DFT results

aluminum nitride (AlN), Hg dopant on an Al site (HgAl), charge state +1, S = 1, approximately Cs symmetry / HSE06 / net spin on all the Al atoms: 0.01 electrons / net spin on all the Hg atoms: 0.17 electrons / net spin on all the N atoms: 1.82 electrons
α-alumina, Ir dopant on an Al site (IrAl), spin-1 center in the -2 charge state, symmetry close to C3 / PBEsol on HSE06 geometries (remark: this charge is never the stable one) / net spin on all the Al atoms: 0.02 electrons / net spin on all the Ir atoms: 1.45 electrons / net spin on all the O atoms: 0.53 electrons